Calculated properties

Compound, Space group, System, Method, Remark, Substitution energy [eV]
CdI2-type ZrTe2, -, "Lu incorporated on the Zr sublattice (Lu(Zr)), sublattice concentration 1/9", r2SCAN+rVV10, doubtful: it includes the strain energy of another functional's geometry, -0.49
hexagonal ordered Ti2Sn0.5Si0.5N, "P-6m2, hexagonal", "P incorporated on the N sublattice (P(N)), sublattice concentration 1/8", GGA-PBEsol, -, 2.87
trigonal Y3Al4Ge2, "P31m, trigonal", "Ga incorporated on the Ge sublattice (Ga(Ge)), sublattice concentration 1/6", r²SCAN, -, 0.20
tetragonal Pd12AgSn3, "P4/mmm, tetragonal", "Cd incorporated on the Sn sublattice (Cd(Sn)) (site 1 of 2), sublattice concentration 1/6", PET-OMAD-S (machine-learned potential), -, 1.07
Cs2MnF5, P4/mmm, "Zn substituting for Mn, 1 in 4", HSE, not the ground state; doubtful: two programs disagree under PBEsol, 2.61
Ti4Co7Ge6, Im-3m, "W substituting for Ge, 1 in 12", optPBE-vdW, doubtful: it includes the strain energy of another functional's geometry, 1.36
trigonal AlB2, "P-3m1, trigonal", "Re incorporated on the Al sublattice (Re(Al)), sublattice concentration 1/18", r2SCAN+SOC, -, 0.13
Nb2Ni2GeSi, P4mm, "Mo substituting for Nb (next to 4 Ge, 4 Nb, 4 Ni and 1 Si), 1 in 8", GGA-PBEsol, -, 0.75
hexagonal Ru2B3, "P6_3/mmc, hexagonal", "Pd incorporated on the Ru sublattice (Pd(Ru)), sublattice concentration 1/16", PET-OMat-S (machine-learned potential), -, 1.87
tetragonal BaCa2Mg, "P4/mmm, tetragonal", "Cu incorporated on the Mg sublattice (Cu(Mg)), sublattice concentration 1/8", r2SCAN+D3(BJ)-ATM+SOC, -, 0.48
orthorhombic RbFe2Te3, "C222_1, orthorhombic", "Mn incorporated on the Fe sublattice (Mn(Fe)), sublattice concentration 1/8", HSE, doubtful: it includes the strain energy of another functional's geometry, -1.18
monoclinic TiV3O8, "Pm, monoclinic", "Cr incorporated on the vanadium sublattice (Cr(V)) (site 1 of 3), sublattice concentration 1/6", GGA-PBEsol, -, 1.51